DFT results

## hexagonal TaN (P$\bar{6}$2m), migration of the Mo interstitial
r2SCAN results
remark: not checked against measurements; may not be converged with the cell's size; a lower path may be missing
highest saddle-point energy along the Mo diffusion path relative to bulk Mo: 11.61 eV

## hexagonal HfB$_{2}$ (P6/mmm), migration of the Nb interstitial
PBEsol on r2SCAN geometries results
remark: not checked against measurements; may not be converged with the cell's size
highest saddle-point energy along the Nb diffusion path relative to bulk Nb: 15.94 eV